Q: What does LAK give for Ni3Pt5Si4 (space group I-42m) (I-42m site ordering, fraction of unlike pairs = 42%) (remark: doubtful: it includes the strain energy of another functional's geometry)?
A: The total energy with respect to the I-42m configuration with 75% unlike-atom pairs is 40.68 meV atom⁻¹.